Computed values

Compound	Theory	Remark	Result
1L-PdS2/Al(110) interface	r²SCAN+rVV10 with HSE06 band edges	this method failed a lab check: a barrier's change between two contacts, against spectra	n-type Schottky barrier 0.57 eV; p-type Schottky barrier 1.667 eV
orthorhombic ZrO2(100) on an orthorhombic Ba2ZnBi2(010) substrate	r²SCAN+rVV10	-	work of separation 0.88 J m⁻²; minimum atom–atom distance between film and substrate 2.67 angstrom; interfacial dipole shift 0.74 eV